Calculated properties

Ga1 Lu1 O6 Te1 [P312, trigonal] / HSE06 hybrid DFT / calculated minimum direct band gap 5.39 eV / mass per unit volume 7.25 g/cm^3 / decomposition energy (negative if stable) -15 meV atom⁻¹
Ca1 N4 Si2 Sr1 [P-1, triclinic] / HSE06 hybrid DFT / calculated minimum direct band gap 4.90 eV
Al1 Li1 Pd1 Ti1 [F-43m, cubic] / HSE06 hybrid DFT / calculated minimum direct band gap 1.64 eV
Li2HgGeO4 [I-42m] / r2SCANh / calculated minimum direct band gap 2.85 eV / mass per unit volume 6.26 g/cm^3 / decomposition energy (negative if stable) 20 meV atom⁻¹
Ag1 F4 In1 [I4_1/a, tetragonal] / HSE06 hybrid DFT / calculated minimum direct band gap 2.55 eV
K2 O4 Tc1 [I4/mmm, tetragonal] / HSE06 hybrid DFT / calculated minimum direct band gap 1.41 eV / mass per unit volume 3.93 g/cm^3
Br2 Ge1 I4 Pt1 [P1, triclinic] / HSE06 hybrid DFT / calculated minimum direct band gap 1.38 eV
BaAg2TiSe4 [P2/c] / HSE06 hybrid DFT / calculated minimum direct band gap 2.12 eV